When the (101) symmetric tilt grain boundary about the [010] axis in θ-CuAl2, with Cl replacing Al (number of solute atoms per unit GB area = 1.08 nm⁻²) is calculated with LAK + Landauer transport (remark: the same calculation in r2SCAN missed its lab check on pure metals' clean boundaries; a lower structure of the clean boundary exists; may not be converged), the specific resistance added to the clean boundary's is 0.106 fΩ m², the specific resistance is 0.782 fΩ m², the mean electron reflection probability is 42.8 % and the Landauer conductance per area is 0.5472 ×10¹⁵ S/m².
When C at the Σ13(510)[001] symmetric tilt GB in bcc Mo (interstitially segregated, 3.95 solute atoms per square nanometre) is calculated with LAK + Landauer transport (remark: the same calculation in r2SCAN missed its lab check on pure metals' clean boundaries; may not be converged), the specific resistance added to the clean boundary's is 0.343 fΩ m², the specific resistance is 0.968 fΩ m², the mean electron reflection probability is 53.6 % and the Landauer conductance per area is 0.5538 ×10¹⁵ S/m².